Calculated properties

Compound & Symmetry & System & Method & Result \\
\hline
β-SrCN2 & R-3m & at 8 GPa & HSE06 & calculated E$_{g}$^dir 5.425 eV \\
Rb2AgRhH6 & P-3m1 & - & r²SCAN & formation energy per atom -0.3 eV per atom \\
rhombohedral CsInO$_{2}$ & R$\bar{3}$m, #166 & - & MACE-MPA-0 (machine-learned potential) & formation energy per atom -1.5 eV per atom \\
rhombohedral ordered Mg$_{0.8}$Zn$_{0.2}$Se & R3m, #160 & - & SevenNet-l3i5 (machine-learned potential) & bulk modulus K 45 GPa \\